| Crystal | System | Functional | Remark | Infrared band strength per cell for out-of-plane polarisation [km/mol] |
|---|---|---|---|---|
| (101) face of α-cristobalite SiO2 bearing 2.4 –OSi(CH3)3 and 2.4 –OH groups per square nanometer | band of the antisymmetric C-H stretch of CH3 bonded to Si (10 modes per cell) at the reacting site after the step O-H* + SiMe3(NMe2) → O-SiMe3* + HNMe2, in-plane cell area of 1.6 nm² | rev-vdW-DF2 | not checked against measurements; one of several forms of this termination; the product may have lower forms | 12 |